First-principles data

Task: estimate the PBEsol result for BGaK2Se4 (Ama2).
Answer: cell volume per atom 27.3 Å³ per atom

Task: estimate the PBEsol result for Be4MgTe5 (I-4m2).
Answer: cell volume per atom 24.1 Å³ per atom

Q: What does rSCAN give for Nb2VC (P63/mmc)?
A: The average DOS within approximately ±0.2 eV of the Fermi level is 0.612 states/eV per atom, the DOS spin polarization near EF is 30.46 % and the highest spin moment of any atom is 1.746 μ_B.

Task: estimate the r2SCAN result for Pb3Zn2Te5 (R-3m).
Answer: formation enthalpy -0.36 eV per atom

Q: What does HSE06 give for LuNOV (P4/mmm)?
A: The lattice parameter a is 3.254 Å, the lattice parameter c is 4.481 Å, the theoretical density is 8.959 g/cm³, the mean nearest-neighbour (NN) spacing is 2.240 Å, the shortest O–neighbor distance in the first coordination shell is 2.240 Å and the longest center-to-vertex distance in the O coordination polyhedron is 2.301 Å.

Q: What does HSE06 give for CoNi4Pt3 (Imm2) (+2% equibiaxial strain in (100)) (remark: doubtful: the cells may be in different spin or electronic states, so their differences needn't come from the stated change)?
A: The magnetic moment is 0.86 Bohr magnetons per atom.

Task: estimate the DSH result for Al4Te3O3 (Cm).
Answer: computed minimum direct band gap 3.001 eV

Task: estimate the PBEsol result for Cs3Hg3P2 (R-3m).
Answer: average DOS within approximately ±0.2 eV of the Fermi level 0.754 states/eV per atom